Task: estimate the r2SCAN+rVV10 result for a vacuum-separated ZrO2 (011) slab containing 8 cation layers and constructed from the monoclinic structure (space group P21/c) (HF coverage of 1 per 38 Å² on each side) (remark: not checked against measurements; sensitive to the arrangement of H; the k-mesh can miss a band edge).
Answer: electron affinity (from the bulk band edge, mean of both faces) 3.43 eV

Q: What does r2SCAN+rVV10 give for a t-HfO2 (110) slab in vacuum (P42/nmc, 6 cation layers) (indexing cell: 3.6 × 3.6 × 5.2 Å, adsorbate: O (as peroxide), coverage per face: 2 O per 26 Å² cell) (remark: not checked against measurements; the k-mesh can miss a band edge)?
A: The electron affinity (from the bulk band edge, mean of both faces) is 3.32 eV.